According to r²SCAN, BaMgF4 [Cmc21] (at 300 K) has a lattice thermal conductivity κL of an individual 100 nm crystallite along the a axis of 1.6 W/m-K, a phonon thermal conductivity in the b direction inside one 100 nm grain of 0.97 W/m-K and a lattice thermal conductivity κL of an individual 100 nm crystallite along the c axis of 1.4 W/m-K. At the r²SCAN level, CaYCuTeS2 [Cmcm] (at 300 K) shows a lattice thermal conductivity κL of an individual 100 nm crystallite along the a axis of 3.0 W/m-K, a phonon thermal conductivity in the b direction inside one 100 nm grain of 1.1 W/m-K and a lattice thermal conductivity κL of an individual 100 nm crystallite along the c axis of 2.5 W/m-K. At the r2SCAN+U level, VMoF6 [R-3] (at 300 K) shows a lattice thermal conductivity κL of an individual 100 nm crystallite along the a axis of 6.1 W/m-K, a phonon thermal conductivity in the b direction inside one 100 nm grain of 6.1 W/m-K and a lattice thermal conductivity κL of an individual 100 nm crystallite along the c axis of 8.7 W/m-K. According to r2SCAN+U, monoclinic Mn2VSbO6 [No. 14] (T/K = 600) has a lattice thermal conductivity κL of an individual 100 nm crystallite along the a axis of 2.4 W/m-K, a phonon thermal conductivity in the b direction inside one 100 nm grain of 2.4 W/m-K and a lattice thermal conductivity κL of an individual 100 nm crystallite along the c axis of 2.2 W/m-K.